- Sc5Au3 intermetallic [P63/mcm, no. 193]: r2SCAN meta-GGA energy width ΔE of the hyperbolic window 0.00 eV, avg. Im ε_inter for λ from 800 to 2500 nm 39